DFT results

formula  functional  remark  relative stability of substitutional H (energy above the lowest-energy H state there) [eV]  ΔE(H_i) relative to the most stable H state there [eV]
H diffusion along the Σ9 (221)[1-10] symmetric tilt grain boundary in bcc Mo  RPBE  the same calculation in r2SCAN missed its lab check  0.52  0.00